First-principles data

| crystal | case | functional | remark | reaction energy (from the separated reactants to the adsorbed products) [eV] |
|---|---|---|---|---|
| clean (110) facet of Mo | reaction MoCl5 → MoCl4* + Cl* at a full inhibitor layer of thiophene (bound by thiophene → C4H4S*; 2.6 per nm²), less one molecule per cell,, 1.54 nm² cell | r²SCAN+rVV10 | not checked against measurements | -7.11 |